DFT results

Ca2Zn4Ga3Al [P-4m2] by r²SCAN → unscreened free-carrier plasma energy ħω_p 6.02 eV, minimum unscreened plasma energy over polarizations 5.62 eV, lowest plasmon energy ħω_pl 13.13 eV, solar-weighted absorptance of an optically thick sample 38 %, visible light transmission (VLT) through a 10 nm film 21 %, width of the hyperbolic region 0.00 eV
CaNiGa3Ge [I4mm] by r²SCAN → unscreened free-carrier plasma energy ħω_p 4.37 eV, minimum unscreened plasma energy over polarizations 3.15 eV, lowest plasmon energy ħω_pl 14.57 eV, quasi-static Q_LSPR (−ε1/ε2) at 633 nm 0.02, solar-weighted absorptance of an optically thick sample 36 %, visible light transmission (VLT) through a 10 nm film 15 %
Ag5Br6 [C2/m] by r2SCAN+rVV10 → unscreened free-carrier plasma energy ħω_p 1.83 eV, minimum unscreened plasma energy over polarizations 0.56 eV, lowest plasmon energy ħω_pl 1.56 eV, energy width of the transparent range above the plasmon 2.15 eV, solar-weighted absorptance of an optically thick sample 70 %, visible light transmission (VLT) through a 10 nm film 97 %
La2Ir4ZnSn3 [P-4m2] by r²SCAN → unscreened free-carrier plasma energy ħω_p 3.53 eV, minimum unscreened plasma energy over polarizations 2.90 eV, lowest plasmon energy ħω_pl 13.87 eV, solar-weighted absorptance of an optically thick sample 45 %, visible light transmission (VLT) through a 10 nm film 24 %, width of the hyperbolic region 0.00 eV
Y4SbAs2Te [P2/m] by r2SCAN+rVV10 → unscreened free-carrier plasma energy ħω_p 3.59 eV, minimum unscreened plasma energy over polarizations 3.40 eV, lowest plasmon energy ħω_pl 0.99 eV, energy width of the transparent range above the plasmon 0.08 eV, solar-weighted absorptance of an optically thick sample 64 %, visible light transmission (VLT) through a 10 nm film 45 %
TiV2Fe [Immm] by r²SCAN → unscreened free-carrier plasma energy ħω_p 5.08 eV, minimum unscreened plasma energy over polarizations 4.14 eV, lowest plasmon energy ħω_pl 12.31 eV, solar-weighted absorptance of an optically thick sample 38 %, visible light transmission (VLT) through a 10 nm film 11 %, width of the hyperbolic region 0.00 eV
Ca8NiAu2 [C2/m] by r²SCAN → unscreened free-carrier plasma energy ħω_p 2.54 eV, minimum unscreened plasma energy over polarizations 2.16 eV, lowest plasmon energy ħω_pl 4.11 eV, energy width of the transparent range above the plasmon 0.00 eV, quasi-static Q_LSPR (−ε1/ε2) at 633 nm 0.96, solar-weighted absorptance of an optically thick sample 33 %
Rh2In5 [C2/m] by r²SCAN → unscreened free-carrier plasma energy ħω_p 4.07 eV, minimum unscreened plasma energy over polarizations 3.13 eV, lowest plasmon energy ħω_pl 12.68 eV, quasi-static Q_LSPR (−ε1/ε2) at 633 nm 0.12, solar-weighted absorptance of an optically thick sample 41 %, visible light transmission (VLT) through a 10 nm film 24 %
HfNi4Pd [F-43m] by r²SCAN → unscreened free-carrier plasma energy ħω_p 3.21 eV, lowest plasmon energy ħω_pl 9.42 eV, quasi-static Q_LSPR (−ε1/ε2) at 633 nm 0.45, solar-weighted absorptance of an optically thick sample 35 %, visible light transmission (VLT) through a 10 nm film 23 %, mean imaginary part of the interband dielectric function from 800 to 2500 nm 62
Sc4BiSe2 [Cmcm] by r²SCAN → unscreened free-carrier plasma energy ħω_p 2.02 eV, minimum unscreened plasma energy over polarizations 1.61 eV, lowest plasmon energy ħω_pl 16.77 eV, quasi-static Q_LSPR (−ε1/ε2) at 633 nm 0.08, solar-weighted absorptance of an optically thick sample 52 %, visible light transmission (VLT) through a 10 nm film 43 %
Ba2MgAu [Amm2] by r²SCAN → unscreened free-carrier plasma energy ħω_p 2.83 eV, minimum unscreened plasma energy over polarizations 2.26 eV, lowest plasmon energy ħω_pl 7.52 eV, quasi-static Q_LSPR (−ε1/ε2) at 633 nm 1.3, solar-weighted absorptance of an optically thick sample 35 %, visible light transmission (VLT) through a 10 nm film 55 %
Pd4AgTe [P21/m] by r²SCAN → unscreened free-carrier plasma energy ħω_p 3.66 eV, minimum unscreened plasma energy over polarizations 3.08 eV, quasi-static Q_LSPR (−ε1/ε2) at 633 nm 0.32, solar-weighted absorptance of an optically thick sample 39 %, visible light transmission (VLT) through a 10 nm film 28 %, width of the hyperbolic region 0.00 eV
YZn8 [I4/mmm] by r²SCAN → unscreened free-carrier plasma energy ħω_p 5.51 eV, minimum unscreened plasma energy over polarizations 4.73 eV, lowest plasmon energy ħω_pl 13.01 eV, quasi-static Q_LSPR (−ε1/ε2) at 633 nm 0.87, solar-weighted absorptance of an optically thick sample 25 %, visible light transmission (VLT) through a 10 nm film 16 %
Rh3CuAl4 [Pmmm] by r²SCAN → unscreened free-carrier plasma energy ħω_p 4.92 eV, minimum unscreened plasma energy over polarizations 4.22 eV, lowest plasmon energy ħω_pl 19.75 eV, quasi-static Q_LSPR (−ε1/ε2) at 633 nm 0.50, solar-weighted absorptance of an optically thick sample 40 %, visible light transmission (VLT) through a 10 nm film 36 %
Cu4Sb [I4/m] by r²SCAN → unscreened free-carrier plasma energy ħω_p 6.95 eV, minimum unscreened plasma energy over polarizations 6.65 eV, lowest plasmon energy ħω_pl 15.99 eV, quasi-static Q_LSPR (−ε1/ε2) at 633 nm 0.55, solar-weighted absorptance of an optically thick sample 30 %, visible light transmission (VLT) through a 10 nm film 23 %
BaGa2Sn6 [P4/mmm] by r²SCAN → unscreened free-carrier plasma energy ħω_p 5.27 eV, minimum unscreened plasma energy over polarizations 4.43 eV, lowest plasmon energy ħω_pl 12.30 eV, quasi-static Q_LSPR (−ε1/ε2) at 633 nm 0.65, solar-weighted absorptance of an optically thick sample 24 %, visible light transmission (VLT) through a 10 nm film 10 %
YAu6In2 [C2/m] by r²SCAN → unscreened free-carrier plasma energy ħω_p 4.92 eV, minimum unscreened plasma energy over polarizations 4.60 eV, lowest plasmon energy ħω_pl 10.32 eV, quasi-static Q_LSPR (−ε1/ε2) at 633 nm 0.77, solar-weighted absorptance of an optically thick sample 30 %, visible light transmission (VLT) through a 10 nm film 23 %
Ag5Au4Zn4 [I4/m] by r²SCAN → unscreened free-carrier plasma energy ħω_p 7.15 eV, quasi-static Q_LSPR (−ε1/ε2) at 633 nm 2.3, solar-weighted absorptance of an optically thick sample 17 %, visible light transmission (VLT) through a 10 nm film 38 %, width of the hyperbolic region 0.00 eV, mean imaginary part of the interband dielectric function from 800 to 2500 nm 43
YPdAl3 [Pnma] by r²SCAN → unscreened free-carrier plasma energy ħω_p 3.82 eV, minimum unscreened plasma energy over polarizations 2.35 eV, lowest plasmon energy ħω_pl 15.03 eV, quasi-static Q_LSPR (−ε1/ε2) at 633 nm 0.03, solar-weighted absorptance of an optically thick sample 42 %, visible light transmission (VLT) through a 10 nm film 25 %
La2Pd4Ge3Bi [P-4m2] by r²SCAN → unscreened free-carrier plasma energy ħω_p 4.43 eV, minimum unscreened plasma energy over polarizations 3.07 eV, lowest plasmon energy ħω_pl 12.46 eV, quasi-static Q_LSPR (−ε1/ε2) at 633 nm 0.13, solar-weighted absorptance of an optically thick sample 41 %, visible light transmission (VLT) through a 10 nm film 36 %
Th2AuSi3 [P-6m2] by r²SCAN → unscreened free-carrier plasma energy ħω_p 4.26 eV, minimum unscreened plasma energy over polarizations 2.33 eV, lowest plasmon energy ħω_pl 15.09 eV, solar-weighted absorptance of an optically thick sample 41 %, visible light transmission (VLT) through a 10 nm film 22 %, width of the hyperbolic region 0.00 eV
Ca2Ir2Sn [C2/c] by r²SCAN → unscreened free-carrier plasma energy ħω_p 1.91 eV, minimum unscreened plasma energy over polarizations 1.26 eV, lowest plasmon energy ħω_pl 12.53 eV, solar-weighted absorptance of an optically thick sample 53 %, visible light transmission (VLT) through a 10 nm film 28 %, width of the hyperbolic region 0.00 eV
HfZr2Co [Pnma] by r²SCAN → unscreened free-carrier plasma energy ħω_p 2.12 eV, minimum unscreened plasma energy over polarizations 2.04 eV, lowest plasmon energy ħω_pl 16.53 eV, quasi-static Q_LSPR (−ε1/ε2) at 633 nm 0.03, solar-weighted absorptance of an optically thick sample 39 %, visible light transmission (VLT) through a 10 nm film 19 %
ErCd [Pm-3m] by r²SCAN → unscreened free-carrier plasma energy ħω_p 4.61 eV, lowest plasmon energy ħω_pl 12.57 eV, quasi-static Q_LSPR (−ε1/ε2) at 633 nm 0.01, solar-weighted absorptance of an optically thick sample 47 %, visible light transmission (VLT) through a 10 nm film 30 %, mean imaginary part of the interband dielectric function from 800 to 2500 nm 14
Hf2CoAs2 [P63/mmc] by r²SCAN → unscreened free-carrier plasma energy ħω_p 2.77 eV, minimum unscreened plasma energy over polarizations 2.43 eV, lowest plasmon energy ħω_pl 19.88 eV, solar-weighted absorptance of an optically thick sample 46 %, visible light transmission (VLT) through a 10 nm film 22 %, width of the hyperbolic region 0.00 eV
MgCu2Zn [Fm-3m] by r²SCAN → unscreened free-carrier plasma energy ħω_p 9.01 eV, lowest plasmon energy ħω_pl 12.91 eV, quasi-static Q_LSPR (−ε1/ε2) at 633 nm 3.0, solar-weighted absorptance of an optically thick sample 20 %, visible light transmission (VLT) through a 10 nm film 54 %, mean imaginary part of the interband dielectric function from 800 to 2500 nm 8.3
Ca2InSi [Amm2] by r²SCAN → unscreened free-carrier plasma energy ħω_p 2.60 eV, minimum unscreened plasma energy over polarizations 1.21 eV, lowest plasmon energy ħω_pl 12.31 eV, onset of interband transitions 0.40 eV, solar-weighted absorptance of an optically thick sample 54 %, visible light transmission (VLT) through a 10 nm film 29 %
MgNi2Bi4 [Cmcm] by r2SCAN+rVV10 → unscreened free-carrier plasma energy ħω_p 4.21 eV, minimum unscreened plasma energy over polarizations 3.02 eV, lowest plasmon energy ħω_pl 15.12 eV, solar-weighted absorptance of an optically thick sample 42 %, visible light transmission (VLT) through a 10 nm film 22 %, width of the hyperbolic region 0.00 eV
Ca4PdAu [C2/c] by r²SCAN → unscreened free-carrier plasma energy ħω_p 3.00 eV, minimum unscreened plasma energy over polarizations 2.57 eV, lowest plasmon energy ħω_pl 10.15 eV, quasi-static Q_LSPR (−ε1/ε2) at 633 nm 1.2, solar-weighted absorptance of an optically thick sample 33 %, visible light transmission (VLT) through a 10 nm film 51 %
Ag2ScZr2S6 [P-31m] by r²SCAN → unscreened free-carrier plasma energy ħω_p 2.39 eV, minimum unscreened plasma energy over polarizations 1.70 eV, lowest plasmon energy ħω_pl 0.98 eV, energy width of the transparent range above the plasmon 0.82 eV, solar-weighted absorptance of an optically thick sample 71 %, visible light transmission (VLT) through a 10 nm film 49 %
SrCu3Ga2 [Cmcm] by r²SCAN → unscreened free-carrier plasma energy ħω_p 3.90 eV, minimum unscreened plasma energy over polarizations 3.53 eV, lowest plasmon energy ħω_pl 12.16 eV, quasi-static Q_LSPR (−ε1/ε2) at 633 nm 0.63, solar-weighted absorptance of an optically thick sample 37 %, visible light transmission (VLT) through a 10 nm film 31 %
Y6ZnSe5 [C2/m] by r²SCAN → unscreened free-carrier plasma energy ħω_p 3.39 eV, minimum unscreened plasma energy over polarizations 3.29 eV, lowest plasmon energy ħω_pl 16.40 eV, quasi-static Q_LSPR (−ε1/ε2) at 633 nm 0.03, solar-weighted absorptance of an optically thick sample 55 %, visible light transmission (VLT) through a 10 nm film 52 %